Computed values

ordered Mg0.5Zn0.5SiAs2 (I-4)
functional: HSE06
magnetic moment: 0.00 μB/atom

YNbNi2Sn2 (R3m)
functional: r²SCAN
magnetic moment: 0.00 μB/atom

Sr6Sn2ON (Fm-3m)
functional: r²SCAN
magnetic moment: 0.00 μB/atom

Na4As3 (Cmcm)
functional: r²SCAN+rVV10
magnetic moment: 0.00 μB/atom

Zr4InGe7 (Pmm2)
functional: r²SCAN
magnetic moment: 0.00 μB/atom

SbAsSe3 (Pnma)
functional: r²SCANh
magnetic moment: 0.00 μB/atom

ScInTe3 (Cmc2_1)
functional: HSEsol
magnetic moment: 0.00 μB/atom

LuInO3 (P6_3cm)
functional: r²SCAN
magnetic moment: 0.00 μB/atom

PdPS (Pbcn)
functional: r²SCAN+rVV10
magnetic moment: 0.00 μB/atom

Ba3Bi5 (Fdd2)
functional: r²SCAN+rVV10
magnetic moment: 0.00 μB/atom

RbAgCd2 (R3m)
functional: vdW-DF3-opt2
magnetic moment: 0.00 μB/atom

Cu3V4O12 (Im-3)
functional: r²SCAN
magnetic moment: 0.05 μB/atom